With r2SCAN+rVV10, we obtain for the reaction Ta-N + CH3OH → Ta-OCH3 + H-N of one molecule with one Ta-N bond in glassy Ta3N5 (at the barrier top, for one 1.98 Å bond chosen for a low TS, joining the attacked Ta (5 N neighbours) and the leaving N (3 Ta neighbours, at 95° and 159° to the bond)) (remark: a learned potential made the glass; other bonds change too; the attacked bond doesn't fully break) a Bader charge of the attacked Ta of 2.53 e, a Bader charge of the leaving N of -1.60 e, a Bader charge of the molecule's O of -1.21 e and a Bader charge of the transferred H of 0.55 e.